Calculated properties

compound & symmetry & case & theory & remark & E$_f$ [eV] \\
\hline
Zn$_2$HgSeTe$_2$ & P3m1, No. 156 & Cu$_{i}^{0}$, 24-atom supercell, referenced to the pure elements & PET-MAD-S 1.6 (machine-learned potential) & - & 1.6 \\
SnGeSi2C4 & Pm & neutral Ge-on-Sn antisite, 32-atom cell, from the pure elements & DFT-PBE & doubtful: it includes the strain energy of another functional's geometry & -1.6 \\
In$_3$P$_2$As & P3m1, No. 156 & V$_{In}^{0}$ (next to 3 As and 1 P), 24-atom supercell, referenced to the pure elements & DFT (LDA) & doubtful & 3.2 \\
β-BaZn$_2$As$_2$ & I4/mmm, No. 139 & V$_{Zn}^{0}$, 25-atom supercell, referenced to the pure elements & DFT-PBEsol & - & 1.3 \\